DFT results

[GGA-PBE] MgZn2Te3 in P3m1, (11-20) surface plane, 6.5 Å film: electron affinity χ = 3.53 eV
[HSE06] HfZrS3Te, neutral Zr vacancy in a sheet, 36-atom cell: calculated maximum gap around the Fermi energy = 1.072 eV, calculated HOMO-LUMO gap = 1.072 eV
[GGA-PBE] ordered RuBr1.5I1.5 in Amm2: density of states within about 0.4 eV of the Fermi energy = 0.657 states/eV per atom
[SevenNet-0 (machine-learned potential)] Nb3Co8 in C2/m, (100) surface plane, 4.0 Å film: surface formation energy = 2.36 J/m^2
[GGA-PBEsol] RuCo5 in C2/m, (100) surface plane, 18.3 Å film: average nearest-neighbor distance ⟨dNN⟩ = 2.436 angstrom, film thickness measured between the outermost atomic centers = 16.25 angstrom, minimum nearest-neighbour distance = 2.406 angstrom
[PBE0@PBE] Ga3PAs2 in P3m1, (11-20) surface, 3.9 Å film: calculated bandgap energy = 3.05 eV
[r²SCAN] vacancy-ordered double perovskite cesium hexaiodostannate, Sn_I^0, 36-atom cell: average outward movement of the atoms coordinating the defect site = 0.076 angstrom, maximum host-atom displacement = 0.535 angstrom
[MACE-MPA-0 (machine-learned potential)] B2NP in P3m1, P_N^0, 36-atom cell, from the pure elements: defect formation energy = 1.08 eV